Simulation summary

BiAc2O2 in Cmcm
functional: r²SCAN+rVV10
ΔE_f: -2.92 eV/atom

Hf3O in R-3c
functional: r²SCAN, with independent particles
k_film(248 nm): 1.89
film refractive index at 248 nm: 1.77

Sn2As3P in Cm, temperature: 900, bands: hse06, carriers: holes, doping: 19
functional: AMSET without the carriers' screening of phonons (r²SCAN's bands fitted to HSE06's, with spin-orbit coupling)
S (AMSET, p = 10¹⁹ cm⁻³, T = 900 K): 464 μV K⁻¹
p-type PF_max (AMSET, 900 K): 65.8 μW/(cm K²)
(S²σ)_max for hole doping along the highest-PF axis (AMSET, T = 900 K): 81.0 μW/(cm K²)
best-to-worst-axis S²σ ratio at 900 K from AMSET, at the hole concentration that maximises the best-axis S²σ: 1.4
dimensionless figure of merit at 900 K, optimized over hole concentration, for an assumed phonon thermal conductivity: 2.03

K2MgSb in P4/nmm
functional: r²SCAN, from the optical spectrum
intraband plasma energy ħω_p: 2.13 eV

Fe2Co3Al in P4/mmm
functional: r2SCAN
density: 7.63 g/cm3
energy relative to competing phases: 20 meV per atom
cohesive energy E_c: 4.84 eV/atom
D(E_F): 0.18 per eV per atom

Be2B2O5 in Pna21, temperature: 300
functional: r2SCAN
κ_ph ∥ c (300 K, BTE, r2SCAN): 99.33 W/m-K

BeB2O4 in Cc
functional: r2SCAN
V/N: 7.1 Å^3/atom

Sc2Se2S in R-3m
functional: HSE06
computed band gap: 1.87 eV

LaPt2O4 in P42/mmc
functional: r2SCAN
V/N: 14.5 Å^3/atom

AgCuInGaTe2Se2 in C2, temperature: 300
functional: Boltzmann equation in PET-MAD, on a structure that the potential relaxed and DFT didn't
directionally averaged lattice contribution to the thermal conductivity at 300 K (MLFF + BTE): 2.45 W/m-K
phonon thermal conductivity in the direction of highest conductivity at 300 K from Boltzmann transport calculations with an ML potential: 2.79 W/m-K
Boltzmann-transport lattice thermal conductivity κ_l along the poorest-conducting direction at 300 K from a machine-learned force field: 2.27 W/m-K
ratio of largest to smallest principal lattice thermal conductivity at 300 K from the phonon Boltzmann equation with a machine-learnt potential: 1.23
isotopically pure mean κ_L at 300 K (MLIP, BTE): 2.46 W/m-K
MLIP-BTE average phonon linewidth normalized by frequency at 300 K: 2.85 %

Cu2NdBS4 in P3121, (10-10) face
functional: r2SCAN
surface energy per unit area: 0.62 J m⁻²

AlGaIn2SiTe4 in P1, temperature: 600, bands: hse06, carriers: electrons, doping: 19
functional: AMSET without the carriers' screening of phonons (r²SCAN's bands fitted to HSE06's, with spin-orbit coupling)
polar optical phonon (POP) fraction of intrinsic electron scattering at 600 K: 82 %
intrinsic electron–polar-phonon scattering rate at 600 K: 61.1 per ps
electrical conductivity at an electron concentration of 10¹⁹ cm⁻³ and 600 K (AMSET): 84 S/cm
Seebeck coefficient calculated with AMSET at 600 K and an electron concentration of 10¹⁹ cm⁻³: -414 μV K⁻¹

VScC2 in P-6m2
functional: r2SCAN
density: 4.67 g/cm3
energy relative to competing phases: 18 meV per atom
cohesive energy E_c: 6.61 eV/atom
D(E_F): 0.37 per eV per atom

Hg3S2O7 in P1
functional: HSE06
computed E_g (direct): 3.39 eV
computed energy gap including spin-orbit interaction: 3.28 eV

NbTiCd2O6 in R-3
functional: r2SCAN
computed E_g (direct): 2.28 eV
computed energy gap including spin-orbit interaction: 2.22 eV

NiBaO2 in P6/mmm
functional: r²SCAN+U
modulus of rigidity (G): 24 GPa
E-modulus: 67 GPa